Simulation summary

## HgCd3GeTe6 (space group P21)
HSE06 results
theoretical minimum vertical gap between the valence and conduction bands: 1.33 eV
theoretical band gap including spin-orbit coupling: 1.05 eV
ρ: 5.89 g/cm^3
signed distance to the hull of all other phases (positive above): 21 meV per atom

## CdGe8S (space group R3m)
HSE06 results
theoretical minimum vertical gap between the valence and conduction bands: 0.46 eV

## Zn2Al2SbAsTe2 (space group P21)
r²SCAN results
theoretical minimum vertical gap between the valence and conduction bands: 1.63 eV

## Cu$_{5}$Ge$_{2}$MgO$_{8}$ (space group C2/m)
HSE06 results
theoretical minimum vertical gap between the valence and conduction bands: 2.49 eV

## F$_{7}$OP (space group P1)
HSE06 results
theoretical minimum vertical gap between the valence and conduction bands: 6.34 eV

## C$_{6}$MgN$_{6}$O$_{6}$Sr$_{2}$ (space group R$\bar{3}$)
HSE06 results
theoretical minimum vertical gap between the valence and conduction bands: 5.80 eV
ρ: 3.33 g/cm^3

## TiGe2O6 (space group Pnnm)
HSE06 results
theoretical minimum vertical gap between the valence and conduction bands: 3.05 eV
theoretical band gap including spin-orbit coupling: 3.05 eV

## barium cadmium telluride Ba$_{3}$CdTe$_{5}$ (space group P6$_{3}$/m)
HSE06 results
theoretical minimum vertical gap between the valence and conduction bands: 0.98 eV
theoretical band gap including spin-orbit coupling: 0.48 eV

## Ga$_{16}$O$_{24}$SSe$_{3}$W$_{2}$ (space group Pm)
HSE06+D3 results
theoretical minimum vertical gap between the valence and conduction bands: 2.13 eV
ρ: 6.68 g/cm^3

## rubidium gold sulfide RbAu$_{3}$S$_{2}$ (space group P$\bar{3}$m1)
HSE06 results
theoretical minimum vertical gap between the valence and conduction bands: 3.02 eV

## indium tungsten nitride In$_{2}$WN$_{4}$ (space group I$\bar{4}$2d)
HSE06 results
theoretical minimum vertical gap between the valence and conduction bands: 2.99 eV

## AlSbTeZn (space group R3m)
HSE06 results
theoretical minimum vertical gap between the valence and conduction bands: 2.05 eV

## ordered CdGa$_{0.5}$Al$_{0.5}$SbTe (space group Pm)
HSE06 results
theoretical minimum vertical gap between the valence and conduction bands: 1.40 eV

## LiP$_{3}$Si$_{2}$ (space group Cmc2$_{1}$)
HSE06 results
theoretical minimum vertical gap between the valence and conduction bands: 2.38 eV
ρ: 2.27 g/cm^3
signed distance to the hull of all other phases (positive above): 5 meV per atom

## zinc-blende CSn (space group F$\bar{4}$3m)
HSE06 results
theoretical minimum vertical gap between the valence and conduction bands: 1.64 eV
theoretical band gap including spin-orbit coupling: 1.62 eV
ρ: 6.83 g/cm^3
signed distance to the hull of all other phases (positive above): 804 meV per atom

## AsGe$_{2}$SbSe$_{2}$ (space group P3m1)
r²SCAN+rVV10 results
theoretical minimum vertical gap between the valence and conduction bands: 0.24 eV